{"formula": "In3AuP4", "sg": "I-42m", "xc": "rev-vdW-DF2", "mean density of states in a window of roughly ±0.2 eV centred on E_F [states/eV per atom]": 0.526}
{"formula": "Ba3PbZr2O9", "sg": "P-3m1", "xc": "MACE-MPA-0 (machine-learned potential)", "lowest q = 0 optical phonon frequency ν_opt (minus sign if imaginary) [cm^-1]": -49.90}
{"formula": "SrTiF5", "sg": "C2/c", "case": "pressure: 1.5 GPa", "xc": "r2SCAN", "longest Sr bond length in the first coordination shell [angstrom]": 2.542, "relative volume variation [%]": -2.223}
{"formula": "HfNb2", "sg": "Cmcm", "case": "on the lattice of TiNb2", "xc": "r2SCAN", "mean density of states in a window of roughly ±0.2 eV centred on E_F [states/eV per atom]": 1.110}
{"formula": "MnFePt2Ni8", "sg": "C2/m", "xc": "LDA", "magnetization M [μ_B/atom]": 0.96}
{"formula": "Zn3Ga2O6", "sg": "R3m", "xc": "PET-OMat-S (machine-learned potential)", "volume per atom [A^3/atom]": 11.6}
{"formula": "Ba2ZnF6", "sg": "P-3m1", "case": "+1.5% strain applied along the [0001] axis", "xc": "LDA", "energy relative to the unstrained structure [meV/atom]": 1.022, "uniaxial stress (+ tensile, − compressive) [GPa]": 1.616}
{"formula": "TiWS2Te2", "sg": "P-6m2", "xc": "r2SCAN+rVV10", "lowest q = 0 optical phonon frequency ν_opt (minus sign if imaginary) [cm^-1]": 30.73}
{"formula": "1T-manganese diselenide", "xc": "BEEF-vdW", "remark": "doubtful: it relaxed to a cell whose proportions differ from the given one's by over 8%", "mean density of states in a window of roughly ±0.2 eV centred on E_F [states/eV per atom]": 0.385, "mean Fermi velocity ⟨v_F⟩ [10⁵ m/s]": 2.371, "spin polarisation in the vicinity of the Fermi level [%]": -6.99, "highest spin magnetic moment among all atomic sites [μB]": 3.095, "expt.": "MnSe2 (cubic, Pa-3): ordered moment = 5 μB (for Mn, 4.2 K)"}
{"formula": "Ti4Ru3Cu", "sg": "Pmmm", "case": "at the lattice parameters of Ti4Co3Cu", "xc": "PBEsol", "remark": "without LO-TO splitting", "highest-frequency Γ mode without LO–TO splitting [cm^-1]": 346}
{"formula": "InAlPAs", "sg": "P3m1", "xc": "r2SCAN", "volume per atom [A^3/atom]": 24.2}
{"formula": "1T-palladium ditelluride", "case": "-1.5% strain applied along the [0001] axis", "xc": "TM", "mean density of states in a window of roughly ±0.2 eV centred on E_F [states/eV per atom]": 0.486, "mean Fermi velocity ⟨v_F⟩ [10⁵ m/s]": 6.514, "energy relative to the unstrained structure [meV/atom]": 0.840, "uniaxial stress (+ tensile, − compressive) [GPa]": -0.676}
{"formula": "SrMoF6", "sg": "C2/m", "case": "biaxially strained by +1.5% in the (100) plane", "xc": "LDA", "magnetization M [μ_B/atom]": 0.25}
{"formula": "Zn5Se3Te2", "sg": "R3m", "xc": "PET-OMAD-S (machine-learned potential)", "isotropic shear modulus μ (Hill approximation) [GPa]": 24.28, "E_VRH [GPa]": 63.64, "C11 [GPa]": 94.66, "C12 [GPa]": 38.82, "C13 [GPa]": 33.93, "C33 [GPa]": 100.8}
{"formula": "NiPt2Ag3Bi6", "sg": "R-3", "xc": "AM05", "mean density of states in a window of roughly ±0.4 eV centred on E_F [states/eV per atom]": 0.386}
{"formula": "ScRu2Ga", "sg": "Fm-3m", "case": "at the lattice parameters of ScCu2Ga", "xc": "r2SCAN", "mean nearest-neighbour distance [angstrom]": 2.655, "mean Ru-site bond distance (CN = 8) [angstrom]": 2.655}